Calculated properties

WO(PO4) (P212121, no. 19) by r²SCAN+U → effective mass of electrons 1.30 m_e